{"compound": "Mg3Zn5Te8", "space_group": "Pmm2, orthorhombic", "system": "Pmm2 order with 58% unlike pairs", "method": "HSE06@PBE", "calculated E_g [eV]": 2.37}